{"formula": "Rb7TlGe8Te12", "sg": "R3", "case": "no spin", "xc": "r2SCAN+rVV10", "theoretical density [g/cc]": 4.79, "cohesive energy [eV per atom]": 3.02}
{"formula": "SrZn₂Sn₂ intermetallic", "sg": "P2₁/m", "xc": "r²SCAN", "theoretical density [g/cc]": 6.23, "energy relative to competing phases [meV atom⁻¹]": -1, "cohesive energy [eV per atom]": 2.65, "DOS at the Fermi level [per eV per atom]": 0.18}
{"formula": "lanthanum magnesium platinum silicide (La₃Mg₃PtSi₂)", "sg": "P6̄2m", "xc": "r²SCAN", "theoretical density [g/cc]": 5.67, "cohesive energy [eV per atom]": 4.32, "DOS at the Fermi level [per eV per atom]": 0.636}
{"formula": "silver titanium vanadium oxide (AgTiVO₅)", "sg": "P1̄", "xc": "r2SCAN+rVV10", "theoretical density [g/cc]": 4.97, "energy relative to competing phases [meV atom⁻¹]": 28, "cohesive energy [eV per atom]": 5.82}
{"formula": "MnAuF3", "sg": "P4mm", "xc": "r2SCAN+U", "theoretical density [g/cc]": 6.75, "energy relative to competing phases [meV atom⁻¹]": 47, "DOS at the Fermi level [per eV per atom]": 0.12}
{"formula": "PmScSiO₅", "sg": "C2/c", "xc": "r²SCAN", "theoretical density [g/cc]": 5.04, "energy relative to competing phases [meV atom⁻¹]": 40}
{"formula": "ZnGa₂SiS₆", "sg": "Cc", "xc": "r2SCAN+rVV10", "theoretical density [g/cc]": 3.40, "energy relative to competing phases [meV atom⁻¹]": 107, "cohesive energy [eV per atom]": 3.85}
{"formula": "Sn₄As₂Se", "sg": "R3̄m", "xc": "r2SCAN+rVV10", "theoretical density [g/cc]": 6.50, "energy relative to competing phases [meV atom⁻¹]": 28, "cohesive energy [eV per atom]": 3.41, "DOS at the Fermi level [per eV per atom]": 0.22}